Calculated properties

MnNi2Bi [Pmna]
functional: r²SCAN+rVV10
formation energy from the elements: -0.12 eV per atom

ReGaI6 [R3m]
functional: r²SCAN+rVV10
formation energy from the elements: -0.25 eV per atom

NiPd2O3 [Cccm]
functional: r²SCAN+U
formation energy from the elements: -0.80 eV per atom

AlIn4Fe6MnO18 [Amm2]
functional: r²SCAN+U+rVV10
formation energy from the elements: -1.91 eV per atom

Ta5ZrC2 [C2/m]
functional: r2SCAN
formation energy from the elements: -0.48 eV per atom

SnCuOF7 [P21/c]
functional: r²SCAN+rVV10
formation energy from the elements: -2.00 eV per atom

PbNi2Gd3 [I4cm]
functional: r2SCAN
formation energy from the elements: -0.41 eV per atom

GeSb2Se5 [R-3m]
functional: r²SCAN+rVV10
formation energy from the elements: -0.12 eV per atom

Ir2TiO6 [P-421m]
functional: r2SCAN
formation energy from the elements: -1.70 eV per atom

B2PS [P-3m1]
functional: r²SCAN+rVV10
formation energy from the elements: -0.42 eV per atom

Sn3SiO5 [P2/c]
functional: r²SCAN+rVV10
formation energy from the elements: -1.94 eV per atom

MnV5Nb2SiB4 [P4/mcc]
functional: r2SCAN
formation energy from the elements: -0.71 eV per atom

Ni2CoP [I-4]
functional: r²SCAN+rVV10
formation energy from the elements: -0.39 eV per atom

MgSmBa2N3 [P4/mmm]
functional: r2SCAN
formation energy from the elements: -0.67 eV per atom

AlCu2NiMn2 [C2/m]
functional: r2SCAN
formation energy from the elements: -0.23 eV per atom

TiCr2AlN4 [P4/mmm]
functional: r2SCAN
formation energy from the elements: -1.24 eV per atom

ZrO7N2 [Pbcn]
functional: r²SCAN+rVV10
formation energy from the elements: -1.25 eV per atom

Pt2Ca2O5 [P21/m]
functional: r2SCAN
formation energy from the elements: -1.80 eV per atom

TaTiCuO5 [P21]
functional: r2SCAN
formation energy from the elements: -2.62 eV per atom

Cr4BaO6 [P4/mmm]
functional: r2SCAN
formation energy from the elements: -2.25 eV per atom

AuTlS2 [P4/mbm]
functional: r2SCAN
formation energy from the elements: -0.25 eV per atom

RuV2O5 [P-1]
functional: r²SCAN+U
formation energy from the elements: -2.05 eV per atom

CsRb2In6 [P4/mmm]
functional: r2SCAN
formation energy from the elements: -0.23 eV per atom

Nb4CrSe8 [P63/mmc]
functional: r²SCAN+rVV10
formation energy from the elements: -1.05 eV per atom